Calculated properties

RPBE at r²SCAN's lattice gives B on Si's site next to S on O's site in α-quartz SiO2 in P3221 (charge 0, C1 symmetry, local vibrational mode: the 3rd highest of 4, in a phonon gap) (remark: its lab check passed, but had no case like this) a harmonic wavenumber of 906 cm^-1. rev-vdW-DF2 predicts that the band of the symmetric C-H stretch of CH3 bonded to Si (3 modes per cell) at the reacting site after the step Si-H* + SiMe3(NMe2) → Si-SiMe3* + HNMe2 on H–Si(111) (one Si–H bond per surface Si) (cell area 1.2 nm²) (remark: the product may have lower forms) has a harmonic band position averaged over modes with intensities as weights of 2926 cm^-1. r²SCAN predicts that a complex of the H interstitial and the H interstitial in β-gallium sesquioxide (charge 0, Cs symmetry, local vibrational mode: the highest of 4, mainly a stretch of H-H) (remark: the structure may be metastable in r2SCAN) has a harmonic wavenumber of 4392 cm^-1 and a harmonic frequency with both H atoms of the defect replaced by D of 3107 cm^-1. r²SCAN+rVV10 predicts that the band of the Ge-H stretch of GeH bonded to three Ge (4 modes per cell) at the reacting site after the step Ge-H* + Hf(NEtMe)4 → Ge-Hf(NEtMe)3* + HNEtMe on H/Ge(100)-(2×1) at 1 ML coverage (one H on each dimerized Ge) (cell area 1.3 nm²) (remark: the product may have lower forms) has a harmonic band position averaged over modes with intensities as weights of 2040 cm^-1, a fundamental frequency in the Morse oscillator model of 1958 cm^-1 and a harmonic vibrational frequency upon H-to-D isotopic substitution of 1452 cm^-1. RPBE at r²SCAN's lattice predicts that C on Si's site next to N on C's site in 4H-SiC in P63mc (4H polytype, charge +1, Cs symmetry, local vibrational mode: the highest of 3) (remark: may lie within the host's longitudinal optical band) has a harmonic wavenumber of 1009 cm^-1. PBEsol at r²SCAN's lattice predicts that a complex of antisite Si on the Hf sublattice and the H interstitial in hafnium(IV) silicate in #141 (charge -1, C1 symmetry, local vibrational mode: the 2nd highest of 4, a bend or wag of H across its bond to Si, in a phonon gap) (remark: its lab check passed, but had no case like this) has a harmonic wavenumber of 772 cm^-1. r²SCAN+rVV10 gives the band of the bend of OH bonded to two Sn (the higher in wavenumber of 2 such; 6 modes per cell) on hydroxylated rutile SnO2(110), with 4.7 terminal OH and 4.7 bridging OH per nm² (1.3 nm² cell) (remark: such values missed their lab check in r2SCAN+rVV10) a harmonic band position averaged over modes with intensities as weights of 1186 cm^-1 and a harmonic vibrational frequency upon H-to-D isotopic substitution of 860 cm^-1. GGA-PBEsol gives the band of the Al-O stretch of OH bonded to two Al (2 modes per cell) at the reacting site before the step O-H* + O-MoF5* → (O)2MoF4* + HF (earlier: MoF6 binds at O-H and loses F as HF) on hydroxylated α-Al2O3(0001), with 15.3 bridging OH per nm² (1.4 nm² cell) (remark: such values missed their lab check in r2SCAN+rVV10; less sure, as it couples to atoms that were held) a harmonic band position averaged over modes with intensities as weights of 683 cm^-1. r²SCAN predicts that a complex of C at the N position and C at the Si position in β-trisilicon tetranitride in #176 (charge -3, C1 symmetry, local vibrational mode: the highest of 2 found about its light atoms, mainly a stretch of C-C) (remark: further local modes may be missing) has a harmonic wavenumber of 1458 cm^-1 and a harmonic vibrational frequency with carbon-13 substituted for both of the defect's carbon-12 atoms of 1402 cm^-1. rev-vdW-DF2 predicts that the band of the bend of OH bonded to two Hf (the lower in wavenumber of 2 such; 3 modes per cell) on hydroxylated monoclinic HfO2(-111), with 2.3 terminal OH and 2.3 bridging OH per nm² (1.3 nm² cell) (remark: such values missed their lab check in r2SCAN+rVV10) has a harmonic band position averaged over modes with intensities as weights of 948 cm^-1. ωB97X-D3(BJ) predicts that gaseous ReH2⁺ (quintet, cation of: rhenium dihydride) has a mode 1 harmonic frequency (3 modes sorted low to high) of 395 cm^-1, a mode 2 harmonic frequency (3 modes sorted low to high) of 2176 cm^-1 and a mode 3 harmonic frequency (3 modes sorted low to high) of 2199 cm^-1. r²SCAN predicts that a complex of C at the O position and Cl at the O position in monoclinic zirconium(IV) oxide (charge +3, at a 3-fold site of O, C1 symmetry, local vibrational mode: the only one, mainly a stretch of O-C) (remark: its lab check passed, but had no case like this) has a harmonic wavenumber of 887 cm^-1, a vibrational frequency in the harmonic approximation with the defect's C labelled as ¹³C rather than ¹²C of 865 cm^-1 and an ω_harm (¹⁶O→¹⁸O, one O at 1.44 Å from defect C) of 874 cm^-1. r²SCAN+rVV10 gives the band of the rock of CH3 bonded to Si (mixed with the antisymmetric Si-C stretch of CH3 bonded to Si; the 2nd highest in wavenumber of 3 such; 2 modes per cell) at the reacting site after the step O-H* + SiMe3(NMe2) → O-SiMe3* + HNMe2 on (111)-oriented bixbyite In2O3 with a hydroxylated surface (bridging OH: 3.4 nm⁻²) (cell area 1.8 nm²) (remark: such values missed their lab check in r2SCAN+rVV10; noisy force constants; the product may have lower forms) a harmonic band position averaged over modes with intensities as weights of 746 cm^-1 and a harmonic vibrational frequency upon H-to-D isotopic substitution of 611 cm^-1. ωB97X-D3(BJ) predicts that gaseous RhHCl (name: chlorohydridorhodium) has a mode 1 harmonic frequency (3 modes sorted low to high) of 398 cm^-1, a mode 2 harmonic frequency (3 modes sorted low to high) of 552 cm^-1 and a mode 3 harmonic frequency (3 modes sorted low to high) of 2286 cm^-1. HSE06 at r²SCAN's lattice predicts that N on O's site next to interstitial H in wurtzite ZnO in P63mc (charge 0, Cs symmetry, local vibrational mode: the highest of 3, mainly a stretch of N-H) has a harmonic wavenumber of 3363 cm^-1. r²SCAN+rVV10 predicts that the band of the O-H stretch of OH bonded to two Zn (the higher in wavenumber of 2 such; one mode per cell) on amorphous InGaZnO4 with 6.9 OH/nm² (cell area 1.2 nm²) (remark: such values missed their lab check in r2SCAN+rVV10; one small patch, and a learned potential made the glass) has a harmonic wavenumber of 3808 cm^-1, a fundamental frequency in the Morse oscillator model of 3620 cm^-1 and a harmonic vibrational frequency upon H-to-D isotopic substitution of 2772 cm^-1.